formula; system; method; remark; result
non-crystalline GeSe₂; reaction Ge-Se + HCl → Ge-Cl + H-Se of one molecule with one Ge-Se bond, mean over 3 typical bonds; PBE0-D3(BJ) on r2SCAN+rVV10 geometries; "the same calculation in r2SCAN+rVV10 missed its lab check on reaction energies; a learned potential made the glass"; product-state energy with the free molecule plus empty glass as the zero of energy (negative = more stable) 0.29 eV
dissociation of adsorbed SiCl₄ into SiCl₃* and Cl* on Ni-terminated δ-Ni₂Si(100) (lattice parameters b < a < c) bearing 15.3 Si atoms per nm²; 1.05 nm² cell; rev-vdW-DF2; not checked against measurements; energy of reaction with all species adsorbed separately -0.90 eV
the reaction CH2CHCH(CH2)O* + O* → CH2CCH(CH2)O* + OH* on Rh(100); -; rev-vdW-DF2; not checked against measurements; energy of reaction with all species adsorbed separately 0.16 eV
Ge(111) with a full layer of F, one on each top Ge atom; "etch step (*Ge)2GeF2 + Cl(g) → (*Ge)GeClF2 + *Ge• (Cl• breaking the Ge-Ge back bond; once the site has reacted with 1 F2), 1.25 nm² cell"; r2SCAN+rVV10; "not checked against measurements; an adsorbed atom starts beneath the surface; the path was followed in a higher electronic state; without the halogen atom's spin-orbit coupling"; energy of the product relative to the separated reactants -2.03 eV
H/InN(0001̄), with the reaction site excluded from the H coverage; reaction SiH3* + H* → SiH4(g) (recombinative desorption) at two neighbouring top atoms (N-SiH3 and N-H), H on three top atoms in four, 1.30 nm² cell; HSE06-D3(BJ)//r2SCAN+rVV10; not checked against measurements; reaction energy ΔE_r to the isolated products 5.59 eV
otherwise clean GaAs(001)-c(4×4)β; "reaction C(CH3)3* → H* + CH2C(CH3)2(g) (β-hydride elimination; the group's β H atom goes to a surface As atom that is two bonds from its site) at the two atoms of one dimer (As-C(CH3)3 and bare As), the dimer is the middle one of its block, 1.28 nm² cell"; RPBE//r2SCAN+rVV10; "not checked against measurements; other bonds change too"; "reaction energy ΔE_r to the isolated products 0.32 eV; energy change of reaction up to the adsorbed products 0.51 eV; product desorption energy -0.19 eV"
the reaction cyclo[C(CH3)CH2CH2CH2CH]* → cyclo[C(CH3)CH2CH2CHCH]* + H* on Si-terminated HfSi(210) (axes b < c < a); -; optB88-vdW//rev-vdW-DF2; not checked against measurements; energy of reaction with all species adsorbed separately 0.51 eV
the reaction Ir(EtCp)(chd)* + H* → Ir(chd)* + EtCpH* on Ir(100); EtCpH: 1-ethylcyclopentadiene, chd: 1,3-cyclohexadiene; r2SCAN+rVV10//rev-vdW-DF2; "this method puts whole depositions too far uphill; an adsorbed state has a lower form, perhaps behind a barrier"; energy of reaction with all species adsorbed separately -3.65 eV
otherwise H-covered cubic SiC(001)-2×1 (3C polytype); "reaction SiHCl(g) → SiHCl* (addition to dangling bonds; the Si atom bridges the two sites) at the two atoms of one dimer (bare Si and bare Si), 1.52 nm² cell"; HSE06-D3(BJ)//r2SCAN+rVV10; "not checked against measurements; other bonds change too; the product isn't quite the equation's"; E(product) − E(separated reactants) -3.84 eV
SiH₃CH₃(ad) → SiH₂CH₃(ad) + H(ad) on Co/Si-terminated CoSi(100) precovered with CH₃ at 6.8 × 10¹⁴ cm⁻²; 1.17 nm² cell; RPBE//rev-vdW-DF2; "not checked against measurements; the layer rearranges into a higher form than its reference, and a lower one may exist"; energy of reaction with all species adsorbed separately -0.21 eV
reaction Si3H8* → SiH3SiH2* + SiH3* on Si-terminated MnP-type RhSi(011) (axes b < a < c) precovered with 4.4 CH2CHCH2 per nm²; 1.58 nm² cell; rev-vdW-DF2; "not checked against measurements; the layer rearranges into a higher form than its reference, and a lower one may exist"; energy of reaction with all species adsorbed separately -1.27 eV
SiH₃CH₃* → SiH₂CH₃* + H* on Br-precovered, Si-terminated tetragonal MoSi₂(112) (6.5 Br/nm²); 1.24 nm² cell; optB88-vdW//rev-vdW-DF2; "not checked against measurements; the surface itself rearranges; the layer rearranges into a higher form than its reference, and a lower one may exist; the layer has a lower arrangement that the search missed"; energy of reaction with all species adsorbed separately 0.06 eV
otherwise clean InSb(110) surface; reaction C2H5* + H* → C2H6(g) (recombinative desorption) at two top atoms that face each other across a trough (In-C2H5 and Sb-H), 1.80 nm² cell; ωB97M-V//r2SCAN+rVV10; not checked against measurements; "reaction energy ΔE_r to the isolated products -1.00 eV; energy change of reaction up to the adsorbed products -1.31 eV; product desorption energy 0.31 eV"
HCOOH* dissociation to HCO* + OH* on Ru(0001) with 1.9 chd/nm² preadsorbed; 1.59 nm² cell, chd: 1,3-cyclohexadiene; r2SCAN+rVV10//rev-vdW-DF2; "not checked against measurements; an adsorbed state may be short-lived"; energy of reaction with all species adsorbed separately -0.82 eV
reaction CH₃OH* → CH₃* + OH* on Al/Cu-terminated η2-CuAl(001) (axes b < c < a); -; r2SCAN+rVV10//rev-vdW-DF2; not checked against measurements; energy of reaction with all species adsorbed separately -1.59 eV
pristine (010) facet of β-phase Ga₂O₃; "etch step *OH + *OH → *O + H2O(g) (H2O forming from OH and a neighbouring OH; once the site has reacted with 2 HCl), 1.37 nm² cell"; RPBE//r2SCAN+rVV10; "not checked against measurements; the initial surface may have a lower form; the surface is metastable, as it has a lower form"; "reaction energy for infinitely separated products 2.00 eV; reaction energy, products adsorbed (before desorption) 1.03 eV"